r2SCAN+rVV10 run on Sc(IO3)3 (R-3) finished: electric field gradient Vzz at Sc = 1.38 ×10²¹ V/m², EFG asymmetry (Sc) = 0.00, absolute value of eQV_zz/h at the scandium nucleus = 7.32 MHz, highest nuclear quadrupole resonance frequency of scandium = 1.57 MHz, electric field gradient Vzz at I = -58.3 ×10²¹ V/m², EFG asymmetry (I) = 0.13
r2SCAN run on NiCr2S4 (Fd-3m) finished: electric field gradient Vzz at Ni = 0.00 ×10²¹ V/m², electric field gradient Vzz at Cr = -0.14 ×10²¹ V/m², EFG asymmetry (Cr) = 0.00, absolute value of eQV_zz/h at the chromium nucleus = 0.521 MHz, highest nuclear quadrupole resonance frequency of chromium = 0.261 MHz, electric field gradient Vzz at S = 2.39 ×10²¹ V/m²
r2SCAN run on Sr2AgF8 (Immm) finished: electric field gradient Vzz at Ag = -18.3 ×10²¹ V/m², EFG asymmetry (Ag) = 0.41, electric field gradient Vzz at Sr = -0.30 ×10²¹ V/m², EFG asymmetry (Sr) = 0.94, absolute value of eQV_zz/h at the strontium nucleus = 2.19 MHz, highest nuclear quadrupole resonance frequency of strontium = 0.337 MHz
r2SCAN run on Ce2Ru2Al (Cmce) finished: electric field gradient Vzz at Ru = 19.2 ×10²¹ V/m², EFG asymmetry (Ru) = 0.53, absolute value of eQV_zz/h at the ruthenium nucleus = 213 MHz, highest nuclear quadrupole resonance frequency of ruthenium = 61.0 MHz, electric field gradient Vzz at Al = -3.66 ×10²¹ V/m², EFG asymmetry (Al) = 0.89
r2SCAN run on KAsO3 (Pbcn) finished: electric field gradient Vzz at As = -19.9 ×10²¹ V/m², EFG asymmetry (As) = 0.51, absolute value of eQV_zz/h at the arsenic nucleus = 149 MHz, highest nuclear quadrupole resonance frequency of arsenic = 77.9 MHz
r2SCAN run on MgZn2CrN4 (Pmn21) finished: electric field gradient Vzz at Mg = -0.79 ×10²¹ V/m², EFG asymmetry (Mg) = 0.67, absolute value of eQV_zz/h at the magnesium nucleus = 3.82 MHz, highest nuclear quadrupole resonance frequency of magnesium = 1.07 MHz, electric field gradient Vzz at Zn = 1.33 ×10²¹ V/m², EFG asymmetry (Zn) = 0.61
r2SCAN+rVV10 run on Cr2S2BrCl (Pmm2) finished: electric field gradient Vzz at Br = -22.2 ×10²¹ V/m², EFG asymmetry (Br) = 0.02, absolute value of eQV_zz/h at the bromine nucleus = 166 MHz, highest nuclear quadrupole resonance frequency of bromine = 82.8 MHz, electric field gradient Vzz at Cl = -9.99 ×10²¹ V/m², EFG asymmetry (Cl) = 0.38
r2SCAN+rVV10 run on Cs2YbIBrCl2 (I4mm) finished: electric field gradient Vzz at Yb = 2.55 ×10²¹ V/m², EFG asymmetry (Yb) = 0.00, electric field gradient Vzz at I = 6.70 ×10²¹ V/m², EFG asymmetry (I) = 0.00, absolute value of eQV_zz/h at the iodine nucleus = 111 MHz, highest nuclear quadrupole resonance frequency of iodine = 33.4 MHz
r2SCAN run on AgMnSe2 (P-3m1) finished: electric field gradient Vzz at Se = -3.82 ×10²¹ V/m², EFG asymmetry (Se) = 0.01
r2SCAN+rVV10 run on K7BiO2 (Cmmm) finished: electric field gradient Vzz at Bi = -49.9 ×10²¹ V/m², EFG asymmetry (Bi) = 1, absolute value of eQV_zz/h at the bismuth nucleus = 509 MHz, highest nuclear quadrupole resonance frequency of bismuth = 77.6 MHz, electric field gradient Vzz at O = 1.63 ×10²¹ V/m², EFG asymmetry (O) = 0.28
r2SCAN run on TbWB4 (Pbam) finished: electric field gradient Vzz at W = -9.54 ×10²¹ V/m², EFG asymmetry (W) = 0.06
r2SCAN run on WMoB2 (I-4m2) finished: electric field gradient Vzz at W = -4.34 ×10²¹ V/m², EFG asymmetry (W) = 0.49, electric field gradient Vzz at Mo = 0.91 ×10²¹ V/m², EFG asymmetry (Mo) = 0.75, absolute value of eQV_zz/h at the molybdenum nucleus = 0.482 MHz, highest nuclear quadrupole resonance frequency of molybdenum = 0.133 MHz